Simulation summary

Task: estimate the r²SCAN+rVV10 result for S_1 on Ta(110).
Answer: adatom–Ta bond length (shortest) at the most stable site 2.42 Å, perpendicular height over the clean surface's highest atom, in the most favorable site 1.67 Å, net atomic charge from Bader analysis at the most stable site -1.10 e and Hirshfeld spin moment (absolute value) of the adsorbed atom at its global-minimum adsorption site 0.00 Bohr magnetons

Task: estimate the r²SCAN+rVV10 result for a single W adatom on Cu(111) with 0.25 ML Ta substituted into the top layer (remark: a lower site may have been missed; the adatom is metastable, as it's lower once it enters or rearranges the surface; the adatom is partly embedded, or the surface buckles under it; the added element's arrangement is assumed).
Answer: adatom–Ta bond length (shortest) at the most stable site 2.29 Å, perpendicular height over the clean surface's highest atom, in the most favorable site 1.55 Å, net atomic charge from Bader analysis at the most stable site 0.06 e and Hirshfeld spin moment (absolute value) of the adsorbed atom at its global-minimum adsorption site 0.54 Bohr magnetons